According to harmonic transition-state theory on RPBE//rev-vdW-DF2, the reaction Al(C2H5)2(acac)* → Al(C2H5)(acac)* + C2H5* on Al/Ru-terminated RuAl(110) (acac: acetylacetonate) has a base-10 logarithm of the per-site reverse rate constant in s⁻¹ at 300 °C and unit coverages of 9.9 and a log10 of the probability of reaction per surface impingement from the gas at 300 °C of -10.5. At the PBE0-D3(BJ)//ωB97X-D3(BJ) level, the gas-phase abstraction Co(Me-amd)2 + H → Co(CH3NC(CH2)NCH3)(Me-amd) + H2 (Me-amd: N,N'-dimethylacetamidinate) (remark: the same calculation in ωB97M-V missed its lab check on transition metals' reaction enthalpies; a ground state's spin is unsure) shows a heat of reaction ΔH at 298 K of -20.6 kJ/mol. At the RPBE ΔSCF on r2SCAN+rVV10 geometries level, a C atom (bonded to 3 H and C; one of 9 alike) of intact adsorbed Ta(NtBu)(NEt2)3 on bare Ru(0001) slab (adsorption density 0.63 nm⁻²) (remark: its lab check passed, but had no case like this; a charge-transfer final state, so the main line may lie higher) shows a binding energy of the C 1s photoemission line (zero at the Fermi level, calibrated using one measured line) of 285.16 eV. According to RPBE//rev-vdW-DF2, the step Ti(CH<sub>3</sub>CH(CH<sub>3</sub>)O)* → Ti* + CH<sub>3</sub>CH(CH<sub>3</sub>)O* on the Si/Ti-terminated Ti<sub>5</sub>Si<sub>3</sub>(0001) surface (remark: the program warned about an electronic state) has a forward barrier E<sub>a</sub>,fwd, referenced to the adsorbed reactant of 0.81 eV.